DFT results

1. pristine Si(100) in the p(2×2) asymmetric-dimer structure, one impact of a neutral 50 eV Ar atom, incident along the normal, on a line that passes 1.79 Å from Si at the top and 0.84 Å from Si 1.4 Å below the top, slab at 0 K, at the moment of the greatest force on the projectile: RPBE on r2SCAN geometries (remark: not checked against measurements; one trajectory, not a mean) potential energy (relative to the slab at rest and the projectile far away) 16.06 eV
2. W (space group Im-3m), step along [1-11] on the (110) surface, unreconstructed, one layer high, from the vicinal (3 2 -1) surface with terraces 6.4 Å wide: DFT (PBEsol) lowering of the step energy by relaxation (per period) 202 meV, number of missing neighbours per period (within 3.28 Å, beyond the terraces') 2, step period 2.73 Å, step height 2.23 Å
3. In2O3 (amorphous), random atom, in the absence of defects: LAK ΔSCF on r2SCAN geometries (remark: not checked against measurements; a learned potential made the glass) core-level In 3d binding-energy shift (relative to its element's mean in the defect-free film, mean over 8 sites) -0.02 eV, core-level In 3d binding-energy shift (relative to its element's mean in the defect-free film, lowest of 8 sites) -0.32 eV, core-level In 3d binding-energy shift (relative to its element's mean in the defect-free film, highest of 8 sites) 0.24 eV, scatter (1σ) of the core-level In 3d binding-energy shift (over 8 sites) 0.19 eV, core-level O 1s binding-energy shift (relative to its element's mean in the defect-free film, mean over 32 sites) 0.02 eV, core-level O 1s binding-energy shift (relative to its element's mean in the defect-free film, lowest of 32 sites) -0.56 eV
4. Sn-doped polar orthorhombic (Pca2_1) HfO2 with Sn on 6.25% of the cation sites and uncompensated vacancies on 1.56% of the O sites, zero external stress, one Hf30Sn2O63 SQS supercell, one domain, index 1 for the long axis and 3 for the polar axis, pointing along P relative to fluorite: DFT-LDA (remark: not checked against measurements) piezoelectric constant e33 -1.43 C/m², piezoelectric constant e31 -1.47 C/m², piezoelectric constant e32 -1.50 C/m², piezoelectric constant e15 -0.20 C/m², piezoelectric constant e24 0.67 C/m²
5. aluminum nitride, substitutional scandium on the aluminum site (ScAl), charge 0, atom: N with 3 Al at 1.86 to 1.88 Å and 1 Sc at 2.04 Å, 2.0 Å from the defect: r2SCAN meta-GGA Bader charge of N (ground state) -2.25 e, change in the Bader charge of N (from the perfect crystal) 0.15 e
6. short-circuited IrAl(110)/HfO2(001)/IrAl(110) capacitor with a ferroelectric Pca2_1 film, film: 8 cation layers, single domain, electrodes: CsCl-type IrAl strained to film, interfaces: abrupt, polarization reference: cubic fluorite: r2SCAN+rVV10 (remark: the same calculation in HSE06 missed its lab check; sensitive to the k-mesh) electron barrier (interface that the polarization points away from) 2.56 eV, electron barrier (interface that the polarization points toward) 2.55 eV, hole barrier (interface that the polarization points away from) 2.42 eV, hole barrier (interface that the polarization points toward) 2.43 eV
7. gas-phase dissociative ionization e⁻ + MeOCH2CH2OMe → CH3OCH2CH2OCH2⁺ (rearranged) + H + 2 e⁻, parent molecule: 1,2-dimethoxyethane: B2GP-PLYP-D3(BJ)//ωB97X-D3(BJ) (remark: this method's mean absolute error is over its lab check's limit) thermochemical threshold energy at 0 K 10.16 eV
8. La-doped polar orthorhombic Hf0.5Zr0.5O2 (Pca2₁) with La on 6.25% of cation sites and charge-compensating vacancies on 1.56% of O sites, zero external stress, one Hf15Zr15La2O63 SQS supercell, one domain, index 1 for the long axis and 3 for the polar axis, pointing along P relative to fluorite: r2SCAN+rVV10 (remark: not checked against measurements) elastic constant C44 87 GPa, elastic constant C55 81 GPa, elastic constant C66 114 GPa
9. In3AlAs4 (space group P-43m), Mg on In's site, an ordered alloy: HSE06 + a hydrogenic model with r2SCAN's band mass (remark: spin-orbit coupling matters here, and is left out; not checked against measurements) transition level above valence band (0/-1) 0.04 eV, transition level below conduction band (0/-1) 0.99 eV
10. an isolated pair of neutral Fe and Cs atoms, lowest electronic state found, head-on collision, by centre-of-mass energy: scalar-relativistic PBE0 (remark: not checked against measurements) distance of closest approach (at 1 eV) 2.181 Å, distance of closest approach (at 3 eV) 1.935 Å, distance of closest approach (at 10 eV) 1.640 Å, distance of closest approach (at 30 eV) 1.378 Å, distance of closest approach (at 100 eV) 1.098 Å, distance of closest approach (at 300 eV) 0.865 Å
11. Cu (space group Fm-3m), interstitial B, in the lowest form on its migration path: r2SCAN meta-GGA (remark: the same calculation in PBEsol missed its lab check) isotropic principal value of the elastic dipole (positive if it expands the crystal) 10.1 eV
12. a-InGaZnO (In:Ga:Zn = 1:3:6), O atom (bonded to 1 Ga and 2 Zn; 2.83 Å from the defect) at an O vacancy holding one H (charge +1; as H on metal; the missing O was bonded to 2 Ga and 2 Zn; nearest metals Ga at 1.8 Å, Ga at 2.3 Å, Zn at 2.3 Å, Zn at 2.5 Å and Zn at 3.2 Å): HSE06 on r2SCAN geometries (remark: such values missed their lab check; a learned potential made the glass) quadrupole coupling C_Q of ¹⁷O 5.04 MHz